Calculated properties

1. diamond cubic Si (Fd-3m), B on Si's site next to Zn on Si's site, charge 0, spin 1/2, about Cs symmetry: PBEsol on HSE06 geometries (remark: the ground state is unsure; probably depends on the cell's size) total spin-up minus spin-down population of the B atoms 0.01 electrons, total spin-up minus spin-down population of the Si atoms 0.91 electrons, total spin-up minus spin-down population of the Zn atoms 0.08 electrons
2. B1 N1 (F-43m), B vacancy defect (VB), charge -2, spin 1/2, about C3v symmetry: r2SCAN on HSE06 geometries total spin-up minus spin-down population of the B atoms -0.03 electrons, total spin-up minus spin-down population of the N atoms 1.02 electrons
3. 4H-SiC (P63mc), B incorporated on the C sublattice (BC), 4H polytype, charge 0, spin 1/2, on the quasi-cubic site of C, about C1 symmetry: r2SCAN on HSE06 geometries total spin-up minus spin-down population of the B atoms 0.29 electrons, total spin-up minus spin-down population of the C atoms 0.53 electrons, total spin-up minus spin-down population of the Si atoms 0.17 electrons
4. β-Si3N4, P-B pair (PSi–BSi), charge -1, spin 1/2, about C1 symmetry: r2SCAN on HSE06 geometries (remark: this charge is never the stable one) total spin-up minus spin-down population of the B atoms 0.06 electrons, total spin-up minus spin-down population of the N atoms 0.36 electrons, total spin-up minus spin-down population of the P atoms 0.36 electrons, total spin-up minus spin-down population of the Si atoms 0.22 electrons